Calculated properties

crystal; symmetry; functional; electronic density of states near the Fermi level (within about 0.4 eV) [states/eV per atom]; degree of spin polarisation around E_F [%]; highest spin moment of any atom [μ_B]
RhPt₂Zn; I4/mmm; GGA-PBEsol; 0.989; 0.13; 0.027